r²SCAN ΔSCF on r²SCAN+rVV10 geometries run on hydroxylated m-HfO₂(1̄11) slab with 2.3 singly coordinated and 2.3 bridge-bonded OH groups per nm² of surface, surface Hf atom (bonded to 6 O, and to Cl of the adsorbate; 1.8 Å below the adsorbate-free surface's top heavy atom; one of 3 alike) beside reacted HfCl4 (split into Cl3Hf (on Hf and O) and Cl (on Hf)), coverage 0.76 per nm² (remark: its lab check passed, but had no case like this; its calibration, in a metal, may not carry over; other products may be lower; less sure for a transition metal in a compound) finished: core-level Hf 4f7/2 binding energy (from the vacuum level of the adsorbate-free surface, calibrated to one measured line) = 21.43 eV